Calculated properties

[r2SCANh] B-type Sm₂O₃ (remark: 4f moments left out): net magnetization = 0.00 μB per atom
[r2SCAN meta-GGA] Ho₂ScGe₂ (space group P4/mbm, #127): E_f = -0.93 eV atom⁻¹
[r2SCAN meta-GGA] YCoHfN₃ (space group Pnma, #62): E_f = -1.36 eV atom⁻¹
[r2SCAN meta-GGA] KNb₂Fe₄P₄ (space group I4/mmm, #139): rigidity modulus = 53 GPa, E-modulus = 134 GPa